Compound, Case, Method, Remark, Average polar displacement of Ti along a [Å], Site-averaged Ti polar displacement δb [Å], avg. Ti polar shift ∥ c [Å]
perovskite CaTiO3 with 1 Nd for Ca and 1 Al for Ti in 8 formula units, "one quasi-random cell, stress-free, space group P1, pseudocubic axes a ≤ b ≤ c", r2SCAN+rVV10, not checked against measurements; the perovskite cell's tilts and polarity may come from its cation order; includes local shifts around the defects, 0.002, 0.001, 0.024
perovskite (CaTiO3)_8 cell with 1 O missing and Er occupying 2 of the Ti positions, "lowest-energy configuration found, zero stress, space group P1, pseudocubic axes with a ≤ b ≤ c", r2SCAN+rVV10, not checked against measurements; includes local shifts around the defects, 0.025, 0.085, 0.089
"(B, Ta) co-doped rutile TiO2 with 1 B and 1 Ta on Ti sites in 16 formula units", "minimum-energy configuration among those examined, no residual stress, sp. gr. P1, rutile parent-cell axes (a ≤ b)", PBEsol, not checked against measurements; the rutile cell can't hold a distortion that may lower it; undoped rutile TiO2 comes out much too soft; includes local shifts around the defects, 0.004, 0.016, 0.013
perovskite CaTiO3 with 1 Mg for Ti and 1 W for Ti in 8 formula units, "lowest arrangement found, stress-free, space group P1, pseudocubic axes a ≤ b ≤ c", PBEsol, not checked against measurements; includes local shifts around the defects, 0.027, 0.002, 0.033
"(Mg, W) co-doped rutile TiO2 with 1 Mg and 1 W on Ti sites in 16 formula units", "energetically lowest arrangement found, zero-stress geometry, Fmm2, a_rutile ≤ b_rutile (ideal rutile cell)", r2SCAN+rVV10, not checked against measurements; functionals disagree on how polar it is; undoped rutile TiO2 comes out much too soft; includes local shifts around the defects, 0.000, 0.000, 0.002
anatase-phase TiO2 in which 1 Y and 1 P replace Ti atoms in a cell of 16 formula units, "zero-stress geometry in Pm, lowest-energy atomic arrangement found, directions of the perfect anatase cell, taking a ≤ b", LDA, not checked against measurements; includes local shifts around the defects, 0.000, 0.003, 0.004